{"compound": "clean a-HfO2 surface", "system": "reaction [C6H5N]H* + Ru(EtCp)2 → [C6H5N]Ru(EtCp)* + EtCpH (Ru(EtCp)2 = bis(ethylcyclopentadienyl)ruthenium) at a full inhibitor layer of aniline (bound by aniline → C6H6N* + H*; 1.7 per nm²), slab cell with a surface area of 1.19 nm²", "method": "r2SCAN+rVV10", "remark": "not checked against measurements; one patch of a glass that a learned potential made", "transition-state energy relative to the separated reactants [eV]": 2.32, "final-state energy with products adsorbed, relative to reactants at infinite separation [eV]": 1.44, "ΔE, separated reactants → separated products [eV]": 2.12}